Calculated properties

| Formula | System | Method | Remark | Average distance from In to its nearest neighbors [angstrom] | Shortest distance from In to an atom in its first coordination shell [angstrom] | Longest In nearest-neighbor bond length [angstrom] | Shift of In away from its nominal lattice site [angstrom] | Average first-shell distance around the replaced atom in the undoped lattice [angstrom] |
|---|---|---|---|---|---|---|---|---|
| P6_3mc ZnO with a substitutional In_Zn concentration of 8.8×10²⁰ cm⁻³ (2.08% of Zn sites) | regular array of uncharged dopant atoms, r2SCAN-optimized cell of the undoped host, site point group 3m | r²SCAN | not checked against measurements | 2.067 | 2.063 | 2.078 | 0.01 | 1.973 |